According to rev-vdW-DF2, CCHCHCHC adsorbed on Ni(111) has a shortest bond from adsorbate C to surface Ni of 1.86 Å, a C-C bond length within the adsorbate of 1.40 Å and a C-H bond length within the adsorbate of 1.09 Å.
According to rev-vdW-DF2, adsorbed CCCHCC on Al/Ni-terminated NiAl(110) has a shortest bond from adsorbate C to surface Ni of 1.89 Å, a shortest bond from adsorbate C to surface Al of 2.04 Å, a longest C-C bond length within the adsorbate of 1.43 Å and a C-H bond length within the adsorbate of 1.10 Å.
According to rev-vdW-DF2, SiClOC(CH3)(CHC(CH3)(O)) adsorbed on Ni/Si-terminated NiSi(010) (axes b < a < c) has a shortest bond from adsorbate C to surface Ni of 2.14 Å, a shortest bond from adsorbate C to surface Si of 1.98 Å, a shortest bond from adsorbate O to surface Si of 1.71 Å, a shortest bond from adsorbate Si to surface Ni of 2.25 Å, a shortest bond from adsorbate Si to surface Si of 2.39 Å and a longest C-C bond length within the adsorbate of 1.52 Å.
At the rev-vdW-DF2 level, CH₂CHCHNC on Ni-terminated δ-Ni₂Si(100), axes b < a < c shows a shortest bond from adsorbate C to surface Ni of 1.79 Å, a longest C-N bond length within the adsorbate of 1.40 Å, a longest C-H bond length within the adsorbate of 1.10 Å and a longest C-C bond length within the adsorbate of 1.45 Å.